First-principles data

| Compound | Symmetry | System | Functional | Remark | E_strained − E_unstrained [meV atom⁻¹] | Uniaxial tensile stress (negative in compression) [GPa] |
|---|---|---|---|---|---|---|
| BaSb2 | No. 11 | -1.2% axial strain in the [001] direction | PET-MAD-S 1.6 (machine-learned potential) | doubtful: it relaxed to a cell whose proportions differ from the given one's by over 8% | 0.286 | -0.231 |